compound; space group; case; theory; remark; result
Sc₂CS; R3̄m; -; Boltzmann equation in r²SCAN; without scattering by electrons; "κ_L anisotropy (max/min) at 300 K from the r²SCAN phonon BTE 1.22; lattice thermal conductivity along the least conductive direction at 300 K (BTE, r2SCAN) 15.49 W m⁻¹ K⁻¹; mean phonon thermal conductivity at 300 K calculated with the r2SCAN functional 17.72 W m⁻¹ K⁻¹"
BaMg₅Pd₂; Immm; -; r²SCAN+rVV10; -; net spin moment 0.00 μB per atom
CaGd₄O₇; P1̄; -; DFT (r2SCAN); the magnetic order is undecided; net spin moment 0.29 μB per atom
ScPtAl; Pnma; (112) surface; DFT (r2SCAN); -; γ_surf 1.66 J m⁻²